[r2SCAN] MgAg6Al5 (Cmmm): unscreened free-electron (Drude) plasma energy = 6.57 eV, lowest of the three principal unscreened plasma energies = 6.37 eV, first (lowest) plasmon energy = 11.40 eV, plasmonic figure of merit −ε′/ε″ at 633 nm = 1.1, solar absorptance α_s (opaque) = 22 %, luminous transmittance of a 10 nm thick film = 23 %
[r2SCAN] Th3Pt4 (R-3): bulk modulus B_0 = 136 GPa